First-principles data

| compound | space group | system | method | remark | result | experiment |
|---|---|---|---|---|---|---|
| HfTiNbN3 | P3m1 | (11-20) surface, 9.3 Å film | r2SCAN+SOC | - | DOS within ~0.2 eV of E$_F$ 0.451 states/eV per atom | - |
| Cs4Ca2Cl4IBr3 | Amm2 | - | DFT-HSE06 | - | average nearest-neighbor distance for bromine atoms 2.897 angstrom | - |
| hexagonal WO$_3$ | P6/mmm | - | DFT-r2SCAN | - | formation energy -2.27 eV atom⁻¹ | WO3 (yellow, P21/c): formation enthalpy = -840 kJ/mol (298 K) |
| Y2Si2O7 | P21/m | La substituting for Y, 1 in 8 | r2SCAN+D3(BJ)-ATM | doubtful: the cell isn't fully relaxed | substitution energy 0.46 eV | - |
| orthorhombic NbTiZrScC$_4$ | Imma | - | HSE12s+SOC | - | theoretical band gap 0.00 eV | - |
| orthorhombic Ga$_2$RuCa | Pnma | (100) surface, 7.3 Å thick film | DFT-r2SCAN | - | surface energy σ 1.32 J m-2 | - |
| monoclinic PbSn$_5$O$_8$ | P2/m | - | DFT-HSE06 | - | theoretical band gap 0.61 eV | - |
| orthorhombic SnAu$_2$BaSe$_4$ | I222 | - | PET-OMat-S (machine-learned potential) | - | volume 30.6 Å^3/atom | - |
| TlOCl | - | sulfur atom occupying a chlorine lattice site ($\mathrm{S_{Cl}}$) in a sheet, 1/8 substitution | HSEsol | doubtful | VBM depth below vacuum 8.07 eV | - |
| triclinic FeCs$_4$O$_3$ | P$\bar{1}$ | - | DFT-HSE06 | - | lattice constant a 7.094 angstrom; b 7.140 angstrom; unit-cell parameter c 10.07 angstrom | - |
| tetragonal PtFeTi$_2$ | P4/mmm | (110) surface, 8.1 Å thick film | DFT-PBEsol | - | surface energy σ 2.31 J m-2 | - |
| tetragonal TiYGe | I4/mmm | (100) surface, 8.0 Å thick film | HSE12 | - | work function 3.45 eV | - |
| orthorhombic HfB | Cmcm | - | HISS | - | theoretical band gap 0.00 eV | HfB (cubic, Fm-3m): band gap = 0 eV (a metal, no gap) |
| monoclinic Ru$_3$Cu$_2$O$_8$ | C2/m | (100) surface, 14.1 Å thick film | DFT-r2SCAN | - | total magnetic moment per atom 0.15 μB per atom | - |
| monoclinic ZrHf$_4$C$_2$N$_3$ | C2/m | (100) surface, 4.7 Å thick film | DFT-HSE06 | - | theoretical band gap 0.00 eV | - |
| K3TiTa2O9 (potassium titanium tantalum oxide) | #164 | neutral O-site vacancy (next to 2 Ta), 30-atom supercell, referenced to the pure elements | DFT-HSE06 | doubtful: it includes the strain energy of another functional's geometry | E$_{form}$ -1.39 eV | - |
| Cu2ZnGeTe4 | I-42m | In substituting for Ge, 1 in 4 | DFT-HSE06 | - | theoretical maximum bandgap in the neighbourhood of the Fermi energy 0.200 eV; theoretical electronic gap between occupied and empty levels 0.000 eV | - |
| Cs2CaCdI6 | - | (10-10) film, about 7 Å thick, with Br for the outermost I | DFT-HSE06 | - | theoretical minimum direct energy gap 3.871 eV | - |
| rhombohedral BaB$_2$GeO$_6$ | R$\bar{3}$ | sulfur atom occupying an oxygen lattice site ($\mathrm{S_{O}}$), 1/24 substitution | r2SCAN+rVV10 | - | substitution energy 4.06 eV | - |
| monoclinic Zn$_2$SrK$_2$S$_4$ | C2/m | - | DFT-HSE06 | - | theoretical band gap 3.20 eV | - |
| rhombohedral NiPtSr$_2$O$_6$ | R$\bar{3}$ | (11$\bar{2}$0) surface, 5.6 Å thick film | DFT-PBEsol | - | surface energy σ 0.92 J m-2 | - |
| orthorhombic Cd$_3$PbSe$_2$TeS | Fmm2 | - | DFT-r2SCAN | - | CBM effective mass 0.27 mₑ | - |
| trigonal SiBi$_4$Te$_7$ | P$\bar{3}$m1 | lead atom occupying a bismuth lattice site ($\mathrm{Pb_{Bi}}$) (site 1 of 2), 1/16 substitution | r2SCAN+rVV10 | - | lattice constant a 4.324 angstrom; unit-cell parameter c 24.38 angstrom; avg. dopant–NN distance (6 neighbors) 3.210 angstrom; change in average atomic volume -0.689 % | - |
| tetragonal Al$_2$BaS$_4$ | I422 | (100) surface, 7.7 Å thick film | BEEF-vdW | - | theoretical minimum direct energy gap 3.236 eV | bulk Al2BaS4 (cubic, Pa-3): band gap = 4.1 eV |
| tetragonal Pt$_2$ThB$_2$C | I4/mmm | (100) surface, 5.7 Å thick film | DFT-r2SCAN | - | nearest-neighbor distance averaged over all atoms 1.909 angstrom; vertical distance between the film's topmost and bottommost nuclei 3.966 angstrom; minimum interatomic distance 1.475 angstrom | - |
| LiVTiSe4 | Cm | (010) surface, 3.5 Å film | DFT-r2SCAN | - | VBM depth below vacuum 5.79 eV | - |
| rhombohedral AgK$_2$Cs$_3$Sb$_2$ | R$\bar{3}$m | - | DFT-r2SCAN | doubtful | hole effective mass (harmonic mean over directions) 1.242 mₑ | - |
| rock-salt ZrC | - | cerium atom occupying a zirconium lattice site ($\mathrm{Ce_{Zr}}$), 1/16 substitution | r2SCAN+SOC | - | substitution energy 2.35 eV | - |
| monoclinic Cu$_4$Sr$_3$BaO$_8$ | Cm | - | DFT-r2SCAN | doubtful: it includes the strain energy of another functional's geometry | formation energy -1.92 eV atom⁻¹ | - |
| tetragonal Pt$_6$RhRu | P4/mmm | neutral platinum antisite on the ruthenium site ($\mathrm{Pt_{Ru}}$), calculated in a cell of 32 atoms | DFT-HSE06 | - | DOS within ~0.4 eV of E$_F$ 1.100 states/eV per atom | - |
| trigonal AlInPd$_4$La$_2$ | P$\bar{3}$m1 | cadmium atom occupying an indium lattice site ($\mathrm{Cd_{In}}$), 1/4 substitution | DFT-PBEsol | - | substitution energy 0.44 eV | - |
| orthorhombic Au$_2$KRbS$_2$ | Amm2 | arsenic atom occupying a sulfur lattice site ($\mathrm{As_{S}}$) (6-fold site), 1/8 substitution | DFT-HSE06 | - | lattice constant a 6.978 angstrom; b 6.606 angstrom; unit-cell parameter c 8.027 angstrom; avg. dopant–NN distance (2 neighbors) 2.406 angstrom; change in average atomic volume 1.230 % | - |